First-principles data

oxygen vacancy with 2 incorporated fluorine atoms near the interface of amorphous SiO2 on amorphous InGaZnO4, 6.4 Å into the a-InGaZnO4 from interface 1
functional: DFT-HSE06
remark: one site in one model; a nearby site is lower; a lower state of another sort isn't counted; a lower structure may be missing; not checked against measurements
binding energy (positive if bound) relative to 2 separate atoms of interstitial F 5.1 Å into the amorphous InGaZnO4 (Fermi level at the VBM of amorphous InGaZnO4): -3.32 eV
binding energy (positive if bound) relative to 2 separate atoms of interstitial F 5.1 Å into the amorphous InGaZnO4 (Fermi level at mid-gap of amorphous InGaZnO4): 1.93 eV
binding energy (positive if bound) relative to 2 separate atoms of interstitial F 5.1 Å into the amorphous InGaZnO4 (Fermi level at the CBM of amorphous InGaZnO4): 2.74 eV